cubic S2Ti, (001) plane strained biaxially by +1.5%
functional: DFT (PBE)
remark: without LO-TO splitting
top optical phonon: 363 cm⁻¹

RbSn2AsBr2 (P-6m2), on the lattice of RbPb2AsBr2
functional: r2SCAN meta-GGA
theoretical band gap: 0.00 eV

Hf3Nb2C5 (R-3m)
functional: MACE-MPA-0 (machine-learned potential)
energy of formation: -0.85 eV per atom

Ge4SSe3 (Pm, No. 6), (001) plane strained biaxially by -2.4%
functional: GLLB-SC
theoretical smallest direct gap: 1.042 eV

TiSSe, sheet
functional: WC
work function: 5.56 eV

AlGaNP (Pmc21, No. 26)
functional: RPBE+D3
energy of formation: -0.54 eV per atom

WReCo2P2 (Pmn21)
functional: rSCAN
density of states within about 0.4 eV of the Fermi level: 0.657 states/eV per atom

NbSSe (P-3m1, No. 164), P-3m1-ordered, unlike-pair fraction 15%
functional: r2SCAN meta-GGA
remark: doubtful: it includes the strain energy of another functional's geometry
energy relative to the P-6m2 order with 30% unlike pairs: 1.126 meV/atom